Computed values

Within DFT-PBEsol, SnWO5 in Cm (at 2.5 GPa) is found to have a volume of 12.5 Å³ per atom.